DFT results

With SCAN+rVV10, we obtain for CdGe2ZnO4 [Pm] (remark: doubtful) a direction-averaged hole mass m_h (harmonic mean) of 1.046 m_0.

With r2SCAN+D3(BJ), we obtain for CdZn5S5Se [P3m1] a direction-averaged hole mass m_h (harmonic mean) of 0.472 m_0.